Q: What does DFT (r2SCAN) give for tetragonal (P42/nmc) ZrO2 with Tm on 12.5% of the cation sites and compensating vacancies on 3.12% of the O sites (stress-free, one quasi-random Zr28Tm4O62 cell) (remark: the same calculation in r2SCAN+rVV10 missed its lab check)?
A: The mean static permittivity (at fixed strain) is 35.0, the lowest principal static permittivity (at fixed strain) is 24.5, the middle principal static permittivity (at fixed strain) is 39.8 and the highest principal static permittivity (at fixed strain) is 40.6.

Q: What does DFT (r2SCAN) give for Cd-doped tetragonal (P42/nmc) Hf0.5Zr0.5O2 with Cd on 9.38% of cation sites and compensating vacancies on 4.69% of O sites (fully relaxed, single Zr15Hf14Cd3O61 SQS) (remark: the same calculation in r2SCAN+rVV10 missed its lab check; the tetragonal cell is distorted, and is tetragonal only on average; the cell is held, and may deform if free)?
A: The mean static permittivity (at fixed strain) is 35.9, the lowest principal static permittivity (at fixed strain) is 25.3, the middle principal static permittivity (at fixed strain) is 33.2 and the highest principal static permittivity (at fixed strain) is 49.1.

Q: What does DFT-PBEsol give for polar Pca2₁ Hf0.5Zr0.5O2 with cation-site fractions of 3.12% Sc and 3.12% Ta (fully relaxed, single Hf15Zr15ScTaO64 SQS)?
A: The mean static permittivity (at fixed strain) is 24.5, the static permittivity along the long axis a (at fixed strain) is 21.5, the static permittivity along b (at fixed strain) is 27.0 and the static permittivity along the polar axis c (at fixed strain) is 24.9.

Q: What does DFT (r2SCAN) give for Ca-doped tetragonal (P42/nmc) Hf0.5Zr0.5O2 with Ca on 3.12% of cation sites and compensating vacancies on 1.56% of O sites (Zr16Hf15CaO63 SQS supercell, one configuration, matched to the polar phase's (001) plane at -1% biaxial strain, own lowest-energy orientation) (remark: the same calculation in r2SCAN+rVV10 missed its lab check)?
A: The mean static permittivity (at fixed strain) is 57.5, the static permittivity normal to the film (at fixed strain, with its fourfold axis in the film's plane) is 79.5, the lowest principal static permittivity (at fixed strain) is 19.1, the middle principal static permittivity (at fixed strain) is 73.7 and the highest principal static permittivity (at fixed strain) is 79.6.

Q: What does DFT-PBEsol give for polar Pca2₁ HfO2 containing Sc on 12.5% of cation sites together with compensating O-site vacancies on 3.12% of O sites (film orientation (111), 0% biaxial strain, Hf28Sc4O62 simulation cell, one quasi-random structure) (remark: not checked against measurements)?
A: The mean static permittivity (at fixed strain) is 22.7, the static permittivity normal to the film (at fixed strain) is 22.4, the mean optical permittivity is 5.07, the static permittivity along the long axis a (at fixed strain) is 20.4, the static permittivity along b (at fixed strain) is 23.2 and the static permittivity along the polar axis c (at fixed strain) is 24.6.

Task: estimate the DFT-PBEsol result for In-doped monoclinic HfO2 (P21/c) with In on 6.25% of cation sites and charge-compensating vacancies on 1.56% of O sites (Hf30In2O63 SQS supercell, one configuration, matched to the polar phase's (111) plane at +2% biaxial strain, own lowest-energy orientation) (remark: not checked against measurements).
Answer: mean static permittivity (at fixed strain) 19.0, static permittivity normal to the film (at fixed strain, with its long axis at about 55° to the film's normal, its twofold axis at about 55° to the film's normal and the normal within its obtuse angle) 19.6, mean optical permittivity 5.08, lowest principal static permittivity (at fixed strain) 15.9, middle principal static permittivity (at fixed strain) 20.1 and highest principal static permittivity (at fixed strain) 21.0

Q: What does DFT (LDA) give for the rutile polymorph of TiO2 ((110) film at +2% biaxial strain, space group Ima2, the ideal rutile cell's axes a ≤ b, single domain at 0 K and fixed strain) (remark: the same calculation in r2SCAN+rVV10 missed its lab check; functionals disagree on how polar it is; the cell is polar, so this may be a frozen ferroelectric's response; undoped rutile TiO2 comes out much too soft)?
A: The mean static permittivity is 880, the static permittivity normal to the film is 114, the static permittivity along a is 143, the static permittivity along b is 143 and the static permittivity along c is 2340.

Task: estimate the hybrid DFT (HSE06) result for Ni-doped monoclinic ZrO2 (P21/c) with Ni on 6.25% of cation sites and charge-compensating vacancies on 3.12% of O sites (fully relaxed, single Zr30Ni2O62 SQS).
Answer: mean static permittivity (at fixed strain) 18.6, lowest principal static permittivity (at fixed strain) 15.9, middle principal static permittivity (at fixed strain) 19.3 and highest principal static permittivity (at fixed strain) 20.5

Q: What does DFT (LDA) give for polar orthorhombic (Pca21) HfO2 with Al on 6.25% of the cation sites and Ta on 6.25% of the cation sites ((001) film at 0% biaxial strain, one quasi-random Hf28Al2Ta2O64 cell) (remark: not checked against measurements)?
A: The mean static permittivity (at fixed strain) is 21.6, the static permittivity normal to the film (at fixed strain) is 22.2, the mean optical permittivity is 5.15, the static permittivity along the long axis a (at fixed strain) is 18.8, the static permittivity along b (at fixed strain) is 23.9 and the static permittivity along the polar axis c (at fixed strain) is 22.2.

Task: estimate the DFT (r2SCAN) result for polar Pca2₁ Hf0.5Zr0.5O2 containing Sc on 12.5% of cation sites together with compensating O-site vacancies on 3.12% of O sites (film orientation (111), 0% biaxial strain, Hf14Zr14Sc4O62 simulation cell, one quasi-random structure) (remark: not checked against measurements).
Answer: mean static permittivity (at fixed strain) 27.2, static permittivity normal to the film (at fixed strain) 26.4, mean optical permittivity 4.78, static permittivity along the long axis a (at fixed strain) 20.5, static permittivity along b (at fixed strain) 25.7 and static permittivity along the polar axis c (at fixed strain) 35.3

Task: estimate the r2SCAN+rVV10 result for the monoclinic P21/c phase of ZrO2 with 12.5% of its cations replaced by cerium atoms grouped on neighbouring sites (Zr28Ce4O64 supercell, cell shape and volume relaxed to zero stress).
Answer: mean static permittivity (at fixed strain) 21.6, lowest principal static permittivity (at fixed strain) 18.1, middle principal static permittivity (at fixed strain) 22.4 and highest principal static permittivity (at fixed strain) 24.3

Q: What does r2SCAN+rVV10 with PBEsol's Born charges and ε∞ give for perovskite-structured CaTiO3 ((001) film clamped to the lattice of SrRuO3, space group Pmn21, pseudocubic axes a ≤ b, single domain at 0 K and fixed strain) (remark: this method missed its lab check; the cell is polar, so this may be a frozen ferroelectric's response; r2SCAN+rVV10 overestimates undoped CaTiO3's permittivity)?
A: The mean static permittivity is 54.9, the static permittivity normal to the film is 63.0, the static permittivity along a is 50.9, the static permittivity along b is 50.9 and the static permittivity along c is 63.0.

Task: estimate the DFT-PBEsol result for La-doped monoclinic ZrO2 (P21/c) with La on 6.25% of cation sites and charge-compensating vacancies on 1.56% of O sites (Zr30La2O63 SQS supercell, one configuration, matched to the polar phase's (001) plane at -2% biaxial strain, own lowest-energy orientation) (remark: not checked against measurements).
Answer: mean static permittivity (at fixed strain) 20.4, static permittivity normal to the film (at fixed strain, with its long axis along the film's normal and its twofold axis in the film's plane) 17.6, mean optical permittivity 5.32, lowest principal static permittivity (at fixed strain) 17.4, middle principal static permittivity (at fixed strain) 21.4 and highest principal static permittivity (at fixed strain) 22.5

Q: What does DFT-PBEsol give for TiO2 (rutile phase, 8-f.u. supercell, 1 Ti replaced with Si) ((110) film at +2% biaxial strain, space group P1, the ideal rutile cell's axes a ≤ b, single domain at 0 K and fixed strain) (remark: the same calculation in r2SCAN+rVV10 missed its lab check; functionals disagree on how polar it is; for one orientation of the dopants; the cell is polar, so this may be a frozen ferroelectric's response; undoped rutile TiO2 comes out much too soft)?
A: The mean static permittivity is 210, the static permittivity normal to the film is 86.0, the static permittivity along a is 95.3, the static permittivity along b is 110 and the static permittivity along c is 426.

Q: What does DFT-PBEsol give for polar orthorhombic Hf0.75Zr0.25O2 (S.G. 29, Pca21), 1.56% O site vacancies, uncompensated (fully relaxed, single Hf24Zr8O63 SQS) (remark: not checked against measurements)?
A: The mean static permittivity (at fixed strain) is 23.3, the mean optical permittivity is 5.45, the static permittivity along the long axis a (at fixed strain) is 20.7, the static permittivity along b (at fixed strain) is 25.6 and the static permittivity along the polar axis c (at fixed strain) is 23.5.

Task: estimate the DFT-PBEsol result for rutile TiO2 with 2 Al_Ti and 1 V_O per 8-f.u. cell (lowest arrangement found, (101) film strained 50% of the way to the lattice of MoO2, space group P1, the ideal rutile cell's axes, single domain at 0 K and fixed strain) (remark: the same calculation in r2SCAN+rVV10 missed its lab check; the cell is polar, so this may be a frozen ferroelectric's response; undoped rutile TiO2 comes out much too soft).
Answer: mean static permittivity 49.7, static permittivity normal to the film 71.6, static permittivity along a 27.4, static permittivity along b 29.7 and static permittivity along c 92.1

Task: estimate the DFT (LDA) result for monoclinic (P21/c) ZrO2 with Ba on 6.25% of the cation sites and compensating vacancies on 3.12% of the O sites (clamped to the polar phase's (001) plane at -2% biaxial strain, in its own lowest orientation, one quasi-random Zr30Ba2O62 cell) (remark: not checked against measurements).
Answer: mean static permittivity (at fixed strain) 19.1, static permittivity normal to the film (at fixed strain, with its long axis along the film's normal and its twofold axis in the film's plane) 16.8, mean optical permittivity 5.31, lowest principal static permittivity (at fixed strain) 16.4, middle principal static permittivity (at fixed strain) 20.0 and highest principal static permittivity (at fixed strain) 20.9

Task: estimate the DFT-PBEsol result for tetragonal (P42/nmc) ZrO2 co-doped with 12.5 at.% In and 12.5 at.% Nb (cation basis) (fully relaxed, single Zr24In4Nb4O64 SQS) (remark: the same calculation in r2SCAN+rVV10 missed its lab check; functionals disagree widely).
Answer: mean static permittivity (at fixed strain) 70.0, lowest principal static permittivity (at fixed strain) 19.6, middle principal static permittivity (at fixed strain) 69.3 and highest principal static permittivity (at fixed strain) 121.1

Q: What does DFT-PBEsol give for Ba-doped tetragonal (P42/nmc) Hf0.75Zr0.25O2 with Ba on 3.12% of cation sites and compensating vacancies on 1.56% of O sites (fully relaxed, single Hf23Zr8BaO63 SQS) (remark: the same calculation in r2SCAN+rVV10 missed its lab check; the tetragonal cell is distorted, and is tetragonal only on average)?
A: The mean static permittivity (at fixed strain) is 37.8, the lowest principal static permittivity (at fixed strain) is 30.3, the middle principal static permittivity (at fixed strain) is 33.4 and the highest principal static permittivity (at fixed strain) is 49.8.

Q: What does DFT (LDA) give for Sc/F co-substituted polar orthorhombic HfO2, Sc at 3.12% of the cation sublattice and F at 1.56% of the anion sublattice (fully relaxed, single Hf31ScO63F SQS)?
A: The mean static permittivity (at fixed strain) is 20.8, the static permittivity along the long axis a (at fixed strain) is 18.8, the static permittivity along b (at fixed strain) is 22.9 and the static permittivity along the polar axis c (at fixed strain) is 20.9.

Q: What does r2SCAN+rVV10 give for tetragonal (P42/nmc) Hf0.5Zr0.5O2 with Al on 6.25% of the cation sites, Gd on 6.25% of the cation sites and compensating vacancies on 3.12% of the O sites (stress-free, one quasi-random Hf14Zr14Al2Gd2O62 cell) (remark: this method missed its lab check; the tetragonal cell is distorted, and is tetragonal only on average)?
A: The mean static permittivity (at fixed strain) is 26.9, the lowest principal static permittivity (at fixed strain) is 23.8, the middle principal static permittivity (at fixed strain) is 26.4 and the highest principal static permittivity (at fixed strain) is 30.6.

Task: estimate the DFT-PBEsol result for Zn-doped tetragonal (P42/nmc) Hf0.5Zr0.5O2 with Zn on 3.12% of cation sites and compensating vacancies on 1.56% of O sites (Zr16Hf15ZnO63 SQS supercell, one configuration, matched to the polar phase's (111) plane at -2% biaxial strain, own lowest-energy orientation) (remark: the same calculation in r2SCAN+rVV10 missed its lab check; the tetragonal cell is distorted, and is tetragonal only on average).
Answer: mean static permittivity (at fixed strain) 35.0, static permittivity normal to the film (at fixed strain, with its fourfold axis at about 55° to the film's normal) 38.0, lowest principal static permittivity (at fixed strain) 18.9, middle principal static permittivity (at fixed strain) 39.3 and highest principal static permittivity (at fixed strain) 46.7

Task: estimate the r2SCAN+rVV10 with PBEsol's Born charges and ε∞ result for perovskite SrHfO3 with 1 Mg for Hf and 2 La for Sr in 8 formula units (lowest arrangement found, stress-free, space group P1, pseudocubic axes a ≤ b ≤ c, single domain at 0 K and fixed strain) (remark: this method missed its lab check).
Answer: mean static permittivity 26.7, static permittivity along a 26.7, static permittivity along b 26.6 and static permittivity along c 26.7

Task: estimate the DFT (LDA) result for tetragonal P42/nmc ZrO2 with Ge substituting 6.25% of the cations (Zr30Ge2O64 SQS supercell, one configuration, matched to the polar phase's (111) plane at -3% biaxial strain, own lowest-energy orientation) (remark: the same calculation in r2SCAN+rVV10 missed its lab check).
Answer: mean static permittivity (at fixed strain) 30.2, static permittivity normal to the film (at fixed strain, with its fourfold axis at about 55° to the film's normal) 35.1, lowest principal static permittivity (at fixed strain) 19.6, middle principal static permittivity (at fixed strain) 30.6 and highest principal static permittivity (at fixed strain) 40.5